1. Co [P6_3/mmc, no. 194], step along the [-12-10] direction, of the type produced by an offcut toward (0001), on the (10-11)-oriented surface, monolayer-high step on the unreconstructed (10-12) vicinal surface, 5.5 Å wide terraces with closely spaced top two planes, edge termination second lowest in PBEsol energy, with 7-fold coordinated Co as its least coordinated atom: PBEsol (remark: the same calculation in r2SCAN+rVV10 missed its lab check; depends on the convention for the terraces' area, here their perpendicular projection) step formation energy per period 294 meV, step formation energy per length 119.9 meV/Å
2. CoSi2, [11-2]-oriented open step edge on the (111) face, C1 (fluorite) structure, non-reconstructed stepped (597) surface, whole Si-Co-Si sandwich outermost, stoichiometric one-layer steps between 13.2 Å terraces, energetically second most favourable edge in PBEsol halfway between the chemical potential limits, edge coordination down to 5 at Si: LDA on rescaled PBEsol geometries (remark: the same calculation in r2SCAN+rVV10 missed its lab check) step formation energy per period 1928 meV, step formation energy per length 297.8 meV/Å
3. Pt [Fm-3m, no. 225], B step edge (close-packed, triangular microfacet) on the (111) face, obtained from the unreconstructed stepped (553) surface with single-layer steps and 10.4 Å terraces: LDA on rescaled PBEsol geometries (remark: the same calculation in r2SCAN+rVV10 missed its lab check) step formation energy per period 354 meV, step formation energy per length 128.2 meV/Å
4. NTi [Fm-3m, no. 225], close-packed B-type step (triangular microfacet) on the Ti-terminated (111) surface, (553) vicinal, 11.2 Å terraces, step height 1 layer, no reconstruction, 2nd-lowest-energy edge termination (PBEsol, midpoint μ), min. CN = 2 at Ti, N deficit 0.33 atoms/period vs bulk + terraces: PBEsol (remark: the same calculation in r2SCAN+rVV10 missed its lab check; the unreconstructed terrace may be unstable against steps) step formation energy per period (chemical potentials midway between the pure elements' limits) 835 meV, step formation energy per length (chemical potentials midway between the pure elements' limits) 280.4 meV/Å, step formation energy per period (Ti-rich, at pure Ti's chemical potential) 187 meV, step formation energy per period (N-rich, at pure N's chemical potential) 1483 meV
5. Ni [Fm-3m], open step along [11-2] on the (111) surface, unreconstructed, one layer high, from the vicinal (243) surface with terraces 7.3 Å wide: PBEsol (remark: the same calculation in r2SCAN+rVV10 missed its lab check) step formation energy per period 859 meV, step formation energy per length 202.5 meV/Å
6. W [Im-3m, no. 229], [-111]-oriented step edge on the (211) face, obtained from the unreconstructed stepped (734) surface with single-layer steps and 15.6 Å terraces: r2SCAN+rVV10 on rescaled PBEsol geometries (remark: this method missed its lab check; not converged with the slab's thickness or the k-mesh) step formation energy per period 214 meV, step formation energy per length 77.9 meV/Å